When BiPOS2 (P4/nmm, #129) is calculated with BEEF-vdW, the lowest optical-branch frequency at the BZ center (negative for an imaginary mode) is -402.5 cm⁻¹.
When ZrCoO3 (R-3, #148) is calculated with r2SCAN meta-GGA, the formation energy from the elements is -2.58 eV/atom.
We ran GGA-PBEsol on NaBrF6 (R-3m, #166) (remark: doubtful) and found that its average electron effective mass is 2.74 m0.
When VPrOSe2 (C2/m, #12) (-1.5% biaxial strain parallel to (001)) is calculated with PET-OMat-S (machine-learned potential), the average volume per atom is 19.0 Å³/atom.
When VCo7 (P-6m2) is calculated with WC (remark: doubtful), the total magnetic moment per atom is 0.96 μB/atom.
When NbAu3SeTe3 (R3m, #160) is calculated with MGGAC, the calculated VBM–CBM gap is 1.17 eV.
We ran HSE06+D3 on Sn2TiS3Se3 (R3, #146) ([11-20] axis strained uniaxially by -2%) and found that its unit cell dimension a is 6.370 Å, its cell length c is 18.59 Å, its density is 4.781 g/cm³, its mean nearest-neighbor separation is 2.503 Å, its shortest Se–neighbor distance in the first coordination shell is 2.615 Å and its longest Se bond length in the first coordination shell is 2.669 Å.
When Ac2SiBr2 (P-3m1, #164) is calculated with LDA (VWN) (remark: doubtful: the gap is so narrow that the bands may be inverted), the harmonic average of the effective mass of holes over crystal directions is 0.464 m0.
When CoScC2 (Amm2, #38) is calculated with HSE06 hybrid DFT (remark: doubtful: it includes the strain energy of another functional's geometry), the formation energy from the elements is -0.27 eV/atom.
We ran v2-sregTM on nickel trialuminide (NiAl3) (Pmmm, #47) (-2.4% biaxial strain parallel to (010)) and found that its electronic DOS in a window of about ±0.2 eV centered on the Fermi energy is 0.420 states/eV per atom and its average band velocity magnitude at EF is 7.058 10⁵ m/s.
We ran MACE-MPA-0 (machine-learned potential) on L12 AuNi3 and found that its lowest optical-branch frequency at the BZ center (negative for an imaginary mode) is 121.8 cm⁻¹.
When TiC (P63/mmc) (at 8 GPa) is calculated with PBEsol+DMFT, the calculated VBM–CBM gap is 0.00 eV.
We ran vdW-DF3-opt2 on RhV (Cmmm, #65) ([010] axis strained uniaxially by -1.5%) and found that its calculated VBM–CBM gap is 0.00 eV.
We ran GGA-PBEsol on ordered Cu2Zn0.5Hg0.5SnSe3Te (Cm, #8) ([010] axis strained uniaxially by +3%) and found that its energy difference ΔE with respect to the unstrained lattice is 3.745 meV per atom and its σ_uniaxial (tensile > 0) is 1.663 GPa.
We ran r2SCAN+rVV10 on C10H16N2O8Pd (P1, #1) (at p = 1 GPa) and found that its calculated VBM–CBM gap is 3.00 eV.
We ran GGA-PBEsol on Mn4Co3Fe2 (C2/m, #12) (remark: doubtful) and found that its formation energy from the elements is 0.00 eV/atom.
We ran GGA-PBEsol on Ti3SnPb2O9 (P4/mmm, #123) (at p = 6 GPa) and found that its average volume per atom is 11.7 Å³/atom.
We ran MACE-MPA-0 (machine-learned potential) on InNi2 (C2/m, #12) and found that its isotropic shear modulus μ (Hill approximation) is 30.82 GPa, its Hill Young's modulus EH is 84.43 GPa, its ν (Hill average) is 0.369, its longitudinal sound velocity vl (polycrystalline) is 4.049 km s⁻¹, its speed of sound (shear waves, polycrystal) is 1.842 km s⁻¹ and its Debye characteristic temperature from elastic data is 255.6 K.
Experiment gives SmFeSi (P4/nmm) a saturation moment per atom of 0.1 μB (PbFCl type). We ran GGA-PBEsol on SmFeSi (P4/nmm) and found that its total magnetic moment per atom is 1.97 μB/atom.
We ran rMS-RPBEl on Y2NBi (P4/nmm) (+2.25% shear strain between [100] and [001]) and found that its electronic DOS in a window of about ±0.2 eV centered on the Fermi energy is 0.085 states/eV per atom.
When Ga3Zn4MnY2 (P-4m2, #115) is calculated with DFT-LDA, the total magnetic moment per atom is 0.33 μB/atom.
We ran r2SCAN meta-GGA on InTlSe (C2/m, #12) and found that its average volume per atom is 30.5 Å³/atom.
We ran GGA-PBEsol on Cd4SSe2Te (P2/m) and found that its formation energy from the elements is -0.39 eV/atom.
When Al2FeLa3O9 (Cmmm, #65) ([010] axis strained uniaxially by +1.6%) is calculated with PET-OMat-S (machine-learned potential), the energy difference ΔE with respect to the unstrained lattice is 2.408 meV per atom and the σ_uniaxial (tensile > 0) is 4.273 GPa.
We ran M06-SX on Pd3TeSe5 (R3, #146) and found that its electronic DOS in a window of about ±0.2 eV centered on the Fermi energy is 0.251 states/eV per atom.
When Zr2PbBaO6 (Amm2, #38) is calculated with r2SCAN meta-GGA, the harmonic average of the effective mass of holes over crystal directions is 0.853 m0.
When ordered SrMgSi0.5Sn0.5 (P2_1/m, #11) (fixed Sr2Mg2SiGe cell) is calculated with r2SCAN meta-GGA, the calculated VBM–CBM gap is 0.00 eV.
We ran HSE06 hybrid DFT on CoVGe2 (P4/nmm, #129) (under biaxial strain of +1% in the (001) plane, other dimensions fixed) and found that its calculated VBM–CBM gap is 0.00 eV.
We ran SOGGA on NbMnFe (Imma) (-1% uniaxial strain along [100]) and found that its electronic DOS in a window of about ±0.2 eV centered on the Fermi energy is 1.296 states/eV per atom.
We ran MS-PBEl on Pd2Si3Ge (Pn-3m) (remark: doubtful: it includes the strain energy of another functional's geometry) and found that its formation energy from the elements is -0.18 eV/atom.
We ran r2SCAN meta-GGA on BiIn2Cu (R3m, #160) (at p = 1.5 GPa) and found that its electronic DOS in a window of about ±0.2 eV centered on the Fermi energy is 0.411 states/eV per atom and its average band velocity magnitude at EF is 9.504 10⁵ m/s.
When WCo4Au4 (Cm) (on the lattice of WCo4Rh4) is calculated with GGA-PBEsol, the mean nearest-neighbor separation is 2.485 Å and the mean bond length between the Au site and its 12 nearest neighbours is 2.617 Å.